Simulation summary

HISS+SOC run on trigonal Ca2RaAs2 (P-3m1, #164) finished: theoretical lowest direct band-gap energy E_dir = 2.440 eV